trigonal ordered Ge₀.₇₅Si₀.₂₅ (space group P3m1), (0001) biaxial strain, ε = -1.2% by PBEsol -> unit-cell parameter a 3.913 Å, unit-cell edge length c 13.11 Å, mass density 4.700 g cm⁻³, mean nearest-neighbour distance 2.409 Å, shortest Si nearest-neighbour distance 2.399 Å, distance from Si to its farthest first-shell neighbor 2.419 Å
monoclinic cobalt aluminide (CoAl) (space group C2/m), (010) biaxial strain, ε = +1% by PET-OMat-S (machine-learned potential) -> V/N 12 Å³/atom
SiGe7 (space group Amm2) by HSE06 -> theoretical minimum direct band gap 0.555 eV
NaGe2 (space group P-3m1) by PBE -> mass density 3.817 g cm⁻³, mean nearest-neighbour distance 2.727 Å, unit-cell parameter a 4.067 Å, unit-cell edge length c 5.109 Å, mean bond length between the Na site and its 6 nearest neighbours 3.155 Å
monoclinic ordered Ga₁.₅Al₀.₅O₃ (space group Cm), (010) biaxial strain, ε = -1.5% by PBEsol -> unit-cell parameter a 12.01 Å, unit cell dimension b 3.053 Å, unit-cell edge length c 5.681 Å, mass density 5.447 g cm⁻³, mean nearest-neighbour distance 1.824 Å, shortest Al nearest-neighbour distance 1.765 Å
Mn2Au3Ni3 (space group P-4m2) by r2SCAN -> theoretical electronic band gap 0.0 eV
cubic Sr₂ZrPbO₆ (space group Fm3̄m) by PBEsol -> lowest ω_opt(Γ) (< 0 if imaginary) -188.3 cm^-1, relative permittivity εr (electronic contribution, averaged over directions) 4.809, zero-frequency electronic refractive index (directional average) 2.193, optical birefringence (extraordinary minus ordinary) 0.000
tetragonal Sc₂InYN₄ (space group P4/mmm) by SevenNet-0 (machine-learned potential) (remark: without LO-TO splitting) -> ω_max(Γ) 536 cm^-1
cubic rubidium fluoride (RbF) (space group F4̄3m) by PBE -> bulk modulus B0 18 GPa [experiment: RbF (Fm-3m): bulk modulus = 27.7 GPa]
rhombohedral ordered Sn₀.₅Ge₀.₂₅Si₀.₂₅ (space group R3m), +2.4% uniaxial deformation along [112̄0] by GFN1-xTB (tight binding) -> V/N 28 Å³/atom
monoclinic TiNb₂TaC₄ (space group P2/m) by LAK -> mean density of states in a window of roughly ±0.2 eV centred on EF 0.326 states/eV per atom
Ge5S2SeTe2 (space group I4mm) by optB88-vdW -> E_form -0.2 eV per atom